DFT results

a-Zr₂Al₂O₇, reaction Al-O + H2O → Al-OH + H-O of one molecule with one Al-O bond, reaction at Al in 5-fold O coordination, cleaving a representative 1.81 Å bond to O that is linked to 1 Al and 2 Zr at 112° and 133° to the cleaved bond
functional: PBE0-D3(BJ) on r²SCAN+rVV10 geometries
remark: the same calculation in r2SCAN+rVV10 missed its lab check on reaction energies; a learned potential made the glass; other bonds change too; the search is unsure in glasses with a metal; the attacked bond doesn't fully break
reaction energy (from the free gas and the empty glass, negative if favourable): 0.69 eV

MoPt₂ (Immm)
functional: r²SCAN
remark: not checked against measurements; the lattice has imaginary phonons at 295 K in one or more functionals
product ρλ of resistivity and mean free path (constant mean free path, along a): 5.05 ×10⁻¹⁶ Ω m²
product ρλ of resistivity and mean free path (constant mean free path, along b): 10.7 ×10⁻¹⁶ Ω m²
product ρλ of resistivity and mean free path (constant mean free path, along c): 15.1 ×10⁻¹⁶ Ω m²
product ρλ of resistivity and mean free path (constant mean free path, averaged over directions): 8.40 ×10⁻¹⁶ Ω m²

the Σ37 (610)[001] symmetric tilt grain boundary in fcc Rh
functional: LAK + Landauer transport
remark: the same calculation in r2SCAN missed its lab check
specific resistance: 0.285 fΩ m²
mean electron reflection probability: 40.6 %
Landauer conductance per area: 1.425 ×10¹⁵ S/m²

polar orthorhombic (Pca2_1) HfO₂, Al on 12.5% of cation sites, Ce on 6.25% of cation sites, compensating O vacancies on 3.12% of O sites, unstressed, one Hf₂₆Al₄Ce₂O₆₂ special quasi-random structure, single-domain, long axis labelled 1, positive 3 along the polarization relative to the fluorite parent phase
functional: HSE
remark: not checked against measurements; the polar phase is strongly distorted
elastic constant C11: 245 GPa
elastic constant C22: 333 GPa
elastic constant C33: 336 GPa
elastic constant C23: 91 GPa
elastic constant C13: 46 GPa
elastic constant C12: 78 GPa

aqueous cleavage of the Ge-Si bond of Ge(OSiH3)2(SiH3)-SiH3 (a cluster model of SiGe under its native oxide) by F⁻, with 3 extra explicit water molecules and 1 M etchant, via an associative route other than the lowest route identified
functional: PBE0-D3(BJ)/SMD//B3LYP-D4
remark: this method missed its lab check; rough, as a constrained structure stands in for a saddle; ωB97M-V's barriers for Ge and SiGe are far above those from measured etch rates
Gibbs energy barrier at 25 °C (largest rise from the reactants or any minimum reached first): 141.4 kJ/mol

RuSi (Pm-3m), random substitution of silicon by ruthenium, c = 2.8/100 per lattice site, or 6% relative to Si sites only, static ions, directional average
functional: LDA + Kubo-Greenwood on PBEsol geometries
remark: not checked against measurements
residual resistivity: 79.5 μΩ cm
residual resistivity per defect concentration: 28 μΩ cm per % of sites

gas-phase dissociative electron attachment e⁻ + PHMe2 → PHMe⁻ + CH3
functional: ωB97M-V//ωB97X-D3(BJ)
remark: not checked against measurements
thermochemical threshold energy at 0 K: 2.25 eV

isolated neutral C–Mn diatomic system, lowest state found, referenced to the free atoms
functional: scalar-relativistic ωB97M-V
remark: not checked against measurements
interaction energy (0.35 Å apart): 884.3 eV
interaction energy (0.4 Å apart): 634.7 eV
interaction energy (0.45 Å apart): 465.4 eV
interaction energy (0.5 Å apart): 342.0 eV
interaction energy (0.6 Å apart): 183.3 eV
interaction energy (0.7 Å apart): 99.49 eV

cleavage of hydrogen from surface-bound CH₃CHCH₃, with CH₃CHCH₂ and H both staying adsorbed, on C54-TiSi₂(111) terminated by silicon
functional: r²SCAN+rVV10//rev-vdW-DF2
remark: the same calculation in rev-vdW-DF2 missed its lab check
activation barrier from the adsorbed reactant: 1.44 eV

CSi (P6₃mc), vacant Si site at the Si-core 30° Shockley partial on the (0001) plane, 4H polytype, Burgers vector 1/3⟨1-100⟩, line along ⟨11-20⟩, glide plane (0001), core structure: glide set, with its core atoms paired along the line, one defect per 12.3 Å of line
functional: r²SCAN
remark: this method missed its lab check in Si; a neighbour fills the vacancy at the core or in the bulk
binding energy to the dislocation (positive if they attract, charge +1): 2.25 eV
binding energy to the dislocation (positive if they attract, charge +2): 2.04 eV
binding energy to the dislocation (positive if they attract, charge 0): 2.88 eV
binding energy to the dislocation (positive if they attract, charge -1): 2.68 eV
binding energy to the dislocation (positive if they attract, charge -2): 2.70 eV

amorphous SiO₂ with an areal OH density of 4.1 groups/nm², reaction O-H* + SiMe3(NC4H8) → O-SiMe2(NC4H8)* + CH4 (first ligand exchange), surface supercell of 1.45 nm²
functional: transition-state theory on r²SCAN+rVV10
remark: this method missed its lab check on barriers; a barrierless path may exist; one patch of a glass that a learned potential made; the reference surface relaxed to a lower form
log10 of the rate constant of crossing the barrier in s⁻¹ (from the adsorbed state, 100 °C): -7.7
log10 of the rate constant of crossing the barrier in s⁻¹ (from the adsorbed state, 200 °C): -3.5
log10 of the rate constant of crossing the barrier in s⁻¹ (from the adsorbed state, 300 °C): -0.7
log10 of the rate constant of crossing the barrier in s⁻¹ (from the adsorbed state, 400 °C): 1.3

gaseous PtF2⁻, doublet, anion of: platinum difluoride
functional: ωB97X-D3(BJ)
Hirshfeld charge on the Pt atom: -0.15 e
Hirshfeld charge on each F atom: -0.42 e
Hirshfeld spin population on the Pt atom: 0.84
Hirshfeld spin population on each F atom: 0.08

Si(111), with one H on each top Si atom, then modified (H replaced by Br: 7.8 per nm²), recoil ejection of Br from the surface, kick along the outward normal to the Br atom, which has 1 Br-Si bond to the surface and is outermost, 1.15 nm² cell at 0 K
functional: r²SCAN
length of its Br-Si bond to the surface (before the kick): 2.23 Å
Bader charge of the kicked Br (before the kick): -0.64 e

AlLu₂Si₂ (Immm), r²SCAN geometry, a < b < c setting
functional: PBEsol + Boltzmann transport with a constant relaxation time
remark: the same calculation in r2SCAN missed its lab check on Hall coefficients for a constant mean free path; so anisotropic that a polycrystal's value can lie far from the mean
ordinary weak-field Hall coefficient at 295 K (negative if electron-like) (field along a): 4.01 ×10⁻¹⁰ m³/C
ordinary weak-field Hall coefficient at 295 K (negative if electron-like) (field along b): 6.18 ×10⁻¹⁰ m³/C
ordinary weak-field Hall coefficient at 295 K (negative if electron-like) (field along c): 2.38 ×10⁻¹⁰ m³/C
ordinary weak-field Hall coefficient at 295 K (negative if electron-like) (averaged over directions): 4.19 ×10⁻¹⁰ m³/C

reaction Pt(cod)* → Pt(cyclo[CH2CH2CHCHCH2CHCHCH])* + H* on Si-terminated PtSi(011) (axes b < a < c), cod: 1,5-cyclooctadiene
functional: harmonic transition-state theory on r²SCAN+rVV10//rev-vdW-DF2
remark: the same calculation in rev-vdW-DF2 missed its lab check on barriers
log10 of the forward rate constant in s⁻¹ (200 °C): 1.1
log10 of the forward rate constant in s⁻¹ (300 °C): 3.0
log10 of the forward rate constant in s⁻¹ (400 °C): 4.4
log10 of the backward rate constant in s⁻¹ (300 °C, per site at unit coverages): -3.7

yttrium-doped tetragonal HfO₂ (space group P42/nmc) with Y on 12.5% of its cation sites and compensating vacancies on 3.12% of its O sites, film constrained in plane to the (111) net of the polar phase, biaxially strained by 0%, own lowest-energy orientation, alloy modeled by one Hf₂₈Y₄O₆₂ SQS
functional: LDA
remark: not checked against measurements; the tetragonal cell is distorted, and is tetragonal only on average
shortest edge of the pseudocubic cell: 5.065 Å
middle edge of the pseudocubic cell: 5.068 Å
longest edge of the pseudocubic cell: 5.074 Å